Simulation summary

[r2SCAN meta-GGA] Ga6N3P2As (Pm, no. 6): calculated density = 5.263 g/cm^3, mean nearest-neighbour distance = 2.069 Å, lattice parameter a = 6.159 Å, length of lattice vector b = 3.551 Å, cell length c = 8.618 Å, conventional unit-cell parameter β = 91.01 °
[r2SCAN+D3(BJ)] NbMoSe4 (R3m), 4 + 4 superlattice: calculated density = 6.617 g/cm^3, mean nearest-neighbour distance = 2.561 Å, lattice parameter a = 3.381 Å, cell length c = 153.5 Å, mean Mo–neighbor distance (6 nearest neighbors) = 2.543 Å, mean Nb–neighbor distance (6 nearest neighbors) = 2.580 Å